Computed values

Compound & System & Functional & Remark & Initial-state O 1s binding-energy shift (relative to its element's mean in the defect-free film) [eV] & Initial-state O 1s binding-energy shift (relative to the same atom without the defect) [eV] \\
\hline
a-InGaO (In:Ga = 1:5) & O atom (bonded to 1 In and 2 Ga; 2.65 Å from the defect) at interstitial H (charge -1; as a hydroxyl; nearest metals Ga at 2.5 Å, In at 2.6 Å, Ga at 2.7 Å, Ga at 3.0 Å and Ga at 3.1 Å) & r2SCAN & not checked against measurements; a learned potential made the glass; metals trap two of the electrons, and in HSE06 such forms are almost never as stable as charge +1; without the cell's charged background, about 0.2 eV higher per unit of positive charge; with the core hole its sign may differ & -0.50 & -0.26 \\